First-principles data

- Ta₅Al₃ in Cmmm: r2SCAN meta-GGA nearest neighbours (Ta–Al) 2.77 Å
- Tl₃CeY₂S₆ in C2/m: r2SCAN+rVV10 nearest neighbours (Y–S) 2.75 Å, nearest neighbours (Ce–S) 2.84 Å, nearest neighbours (Tl–S) 3.18 Å
- Cu₁₂AuGa₃ in P4/mmm: r2SCAN meta-GGA nearest neighbours (Cu–Ga) 2.55 Å, nearest neighbours (Cu–Cu) 2.56 Å, nearest neighbours (Cu–Au) 2.61 Å
- SrCa₂Sb₂ in P3̄m1: r2SCAN+rVV10 nearest neighbours (Ca–Sb) 3.09 Å, nearest neighbours (Sr–Sb) 3.50 Å
- Ca₂MgCu₄Si₃ in P4̄m2: r2SCAN meta-GGA nearest neighbours (Cu–Si) 2.32 Å, nearest neighbours (Mg–Cu) 2.50 Å, nearest neighbours (Ca–Si) 3.10 Å
- Ca₂Ni₃Sn₂ in Pmma: r2SCAN meta-GGA nearest neighbours (Ni–Sn) 2.48 Å, nearest neighbours (Ni–Ni) 2.64 Å, nearest neighbours (Ca–Ni) 2.75 Å, nearest neighbours (Ca–Sn) 3.16 Å
- PbPtI₆ in C2/m: r2SCAN+rVV10 nearest neighbours (Pt–I) 2.70 Å, nearest neighbours (Pb–I) 3.22 Å
- YRhSi in Pnma: r2SCAN meta-GGA nearest neighbours (Rh–Si) 2.46 Å, nearest neighbours (Y–Si) 2.96 Å
- Y₈Te₄SeS₃ in R3̄m: r2SCAN+rVV10 nearest neighbours (Y–S) 2.73 Å, nearest neighbours (Y–Se) 2.82 Å, nearest neighbours (Y–Te) 3.07 Å
- Hf₂ZnIn in P4/mmm: r2SCAN meta-GGA nearest neighbours (Hf–Zn) 2.87 Å, nearest neighbours (In–In) 3.05 Å
- olivine-type Mn₂SiS₄ in Pnma: r2SCAN meta-GGA nearest neighbours (Si–S) 2.11 Å, nearest neighbours (Mn–S) 2.52 Å
- Bi12PtCl12 in P1: r2SCAN+rVV10 nearest neighbours (Bi–Pt) 2.73 Å, nearest neighbours (Bi–Cl) 2.74 Å, nearest neighbours (Bi–Bi) 2.91 Å
- Y₅Cu₂Bi in I4/mcm: r2SCAN meta-GGA nearest neighbours (Y–Cu) 2.91 Å, nearest neighbours (Y–Bi) 3.26 Å
- SrFeGaP in P4/nmm: r2SCAN meta-GGA nearest neighbours (Fe–P) 2.31 Å, nearest neighbours (Ga–Ga) 2.71 Å, nearest neighbours (Sr–P) 3.12 Å
- USF in P4/nmm: r2SCAN meta-GGA nearest neighbours (U–F) 2.58 Å, nearest neighbours (U–S) 2.89 Å
- YbCo₃ in R3̄m: r2SCAN meta-GGA nearest neighbours (Co–Co) 2.37 Å, nearest neighbours (Yb–Co) 2.90 Å
- Mg₂Ir₂Al in Immm: r2SCAN meta-GGA nearest neighbours (Ir–Al) 2.45 Å, nearest neighbours (Mg–Ir) 2.77 Å
- Cu₂PtO₄ in C2/m: r2SCAN+U nearest neighbours (Cu–O) 1.87 Å, nearest neighbours (Pt–O) 2.01 Å
- Y₃Ru₂Sn₇ in Cmmm: r2SCAN meta-GGA nearest neighbours (Ru–Sn) 2.53 Å, nearest neighbours (Y–Sn) 3.24 Å
- CaPtSb in Pnma: r2SCAN meta-GGA nearest neighbours (Pt–Sb) 2.69 Å, nearest neighbours (Ca–Pt) 3.12 Å
- TaNb₁₄Sb in P4/mmm: r2SCAN meta-GGA nearest neighbours (Nb–Nb) 2.82 Å, nearest neighbours (Ta–Nb) 2.86 Å, nearest neighbours (Nb–Sb) 2.93 Å
- La₃Pt₄Al₂ in C2/m: r2SCAN meta-GGA nearest neighbours (Pt–Al) 2.52 Å, nearest neighbours (La–Pt) 2.97 Å
- CoFeRh₄S₈ in F4̄3m: r2SCAN meta-GGA nearest neighbours (Co–S) 2.29 Å, nearest neighbours (Fe–S) 2.30 Å, nearest neighbours (Rh–S) 2.37 Å
- RbNaMnBr₄ in P2₁/m: r2SCAN+U+rVV10 nearest neighbours (Mn–Br) 2.47 Å, nearest neighbours (Na–Br) 2.91 Å, nearest neighbours (Rb–Br) 3.30 Å
- Sc₅Pd₂As in I4/mcm: r2SCAN meta-GGA nearest neighbours (Sc–Pd) 2.65 Å, nearest neighbours (Sc–As) 2.90 Å
- Cs₅AmO₆ in C2/m: r2SCAN meta-GGA nearest neighbours (Am–O) 2.02 Å, nearest neighbours (Cs–O) 2.89 Å
- C₁₄H₁₄BrNO₄ in P2₁: r2SCAN+rVV10 nearest neighbours (C–H) 1.08 Å, nearest neighbours (C–O) 1.22 Å, nearest neighbours (O–N) 1.22 Å, nearest neighbours (C–C) 1.38 Å, nearest neighbours (C–Br) 1.90 Å
- TiCuAg in P4/nmm: r2SCAN meta-GGA nearest neighbours (Ti–Cu) 2.65 Å, nearest neighbours (Cu–Ag) 2.69 Å
- CaBiO₃ in R3̄: r2SCAN meta-GGA nearest neighbours (Bi–O) 2.24 Å, nearest neighbours (Ca–O) 2.34 Å
- NbV₂Sn in Ama2: r2SCAN meta-GGA nearest neighbours (Nb–V) 2.55 Å, nearest neighbours (V–V) 2.55 Å, nearest neighbours (V–Sn) 2.82 Å
- Sc2MnAlC in P4/mmm: r2SCAN meta-GGA nearest neighbours (Mn–C) 1.98 Å, nearest neighbours (Sc–C) 2.25 Å, nearest neighbours (Sc–Al) 3.00 Å
- Mn2ScO5 in Pbam: r2SCAN+U nearest neighbours (Mn–O) 1.86 Å, nearest neighbours (Sc–O) 2.10 Å